We ran DFT-HSE06 on Ga replacing Mg (Ga_{Mg}) (site 3 of 3) in Mg3Hg2ZnTe6 (space group P3m1) (substituted fraction x = 1/9) and found that its theoretical E_LUMO − E_HOMO is 0.000 eV.
We ran r2SCAN+rVV10 on ordered In0.8Ga0.2As (space group Cm) and found that its theoretical E_LUMO − E_HOMO is 0.017 eV.
When P replacing Se (P_{Se}) (next to 1 Cd and 3 Mg) in MgCdZnSe3 (space group P3m1) (substituted fraction x = 1/12) is calculated with HSE12s, the theoretical E_LUMO − E_HOMO is 0.000 eV.
We ran DFT-PBEsol on C substituting for N (site 5 of 7) in Al3B4N7 (space group R3m) (14.3% C) and found that its theoretical E_LUMO − E_HOMO is 0.000 eV.
When Ru replacing Sn (Ru_{Sn}) in Sr2SnO4 (space group P42/ncm) (substituted fraction x = 1/4) is calculated with TPSSh, the theoretical E_LUMO − E_HOMO is 1.250 eV, the total magnetization of the cell is 2 Bohr magnetons and the largest on-site spin moment is 1.452 Bohr magnetons.
We ran DFT-PBEsol on a neutral vacancy on the Sb sublattice (V_{Sb}) in ordered GaAs0.6Sb0.4 (space group Cm) (supercell size: 30 atoms) and found that its theoretical E_LUMO − E_HOMO is 0.000 eV.
We ran DFT-PBEsol on Fe replacing Zr (Fe_{Zr}) in cubic ZrV2O7 (space group Pa-3) (substituted fraction x = 1/4) and found that its theoretical E_LUMO − E_HOMO is 0.000 eV.
We ran DFT-PBEsol on Mo replacing Al (Mo_{Al}) in delafossite AgAlO2 (space group R-3m) (substituted fraction x = 1/7) and found that its theoretical E_LUMO − E_HOMO is 0.000 eV.
When a neutral Zn vacancy (next to 8 Ti and 6 Zn) in HfTi2Zn3 (space group P4/mmm) (24-atom cell) is calculated with DFT-HSE06, the theoretical E_LUMO − E_HOMO is 0.000 eV.
When LaPd6In (space group P4/mmm) is calculated with r2SCAN+SOC, the theoretical E_LUMO − E_HOMO is 0.000 eV.
We ran rev-vdW-DF2 on Lu replacing Pb (Lu_{Pb}) in PbSe2 (space group I4/mcm) (6.25% Lu-doped) and found that its theoretical E_LUMO − E_HOMO is 0.000 eV.
We ran DFT-HSE06 on Si replacing Ga (Si_{Ga}) in GaAl5N3P3 (space group P3m1) (substituted fraction x = 1/4) and found that its theoretical E_LUMO − E_HOMO is 0.000 eV.
When In3Ga3PSb5 (space group Cm) is calculated with DFT-PBEsol, the theoretical E_LUMO − E_HOMO is 0.000 eV.
We ran DFT-HSE06 on neutral antisite Pb on the Se sublattice (Pb_{Se}) (site 2 of 2) in ordered PbS0.625Se0.375 (space group P-1) (supercell size: 32 atoms) (remark: doubtful: the run may have ended in a false, metastable or unconverged electronic or spin state) and found that its theoretical E_LUMO − E_HOMO is 0.000 eV.
We ran DFT-HSE06 on neutral antisite Ge on the N sublattice (Ge_{N}) (next to 3 Ge and 1 Si) in SnGe4SiN8 (space group F-43m) (supercell size: 28 atoms) and found that its theoretical E_LUMO − E_HOMO is 0.000 eV.
We ran BEEF-vdW on a neutral vacancy on the Sb sublattice (V_{Sb}) in Ga6P5Sb (space group P3m1) (supercell size: 48 atoms) and found that its theoretical E_LUMO − E_HOMO is 0.000 eV.
We ran SOGGA on Se replacing Sb (Se_{Sb}) (site 4 of 5) in In7PAsSb5 (space group P1) (substituted fraction x = 1/10) and found that its theoretical E_LUMO − E_HOMO is 0.000 eV.
We ran PBEsol+U on GaAl4As2Sb3 (space group R3m) and found that its theoretical E_LUMO − E_HOMO is 0.198 eV.
When vanadium replacing Al in Rh2O3(II)-type Al2O3 (6.25% V-doped) is calculated with DFT-r2SCAN, the theoretical E_LUMO − E_HOMO is 1.073 eV.
We ran SOGGA11-X on N substituting for O (next to 1 Ga and 1 Si) in Ca3Ga3Si2TaO14 (space group P321) (1 in 28) and found that its theoretical E_LUMO − E_HOMO is 5.183 eV, its total magnetization of the cell is 1 Bohr magnetons and its largest on-site spin moment is 0.575 Bohr magnetons.
We ran DFT-r2SCAN on Sb replacing Zn (Sb_{Zn}) (next to 1 Se and 3 Te) in MgZn3Se2Te2 (space group P3m1) (substituted fraction x = 1/12) and found that its theoretical E_LUMO − E_HOMO is 0.000 eV.
We ran DFT-r2SCAN on a neutral Se-on-Te antisite (next to 1 Cd and 3 Hg) in Cd2Hg3Se2Te3 (space group Cm) (30-atom cell) and found that its theoretical E_LUMO − E_HOMO is 0.000 eV.
When ZrI2Cl (space group Amm2) is calculated with HSE06+D3(BJ), the theoretical E_LUMO − E_HOMO is 0.968 eV.
When Na replacing Ba (Na_{Ba}) in BaCu2O2 (space group I41/amd) (substituted fraction x = 1/6) is calculated with DFT-HSE06, the theoretical E_LUMO − E_HOMO is 0.000 eV.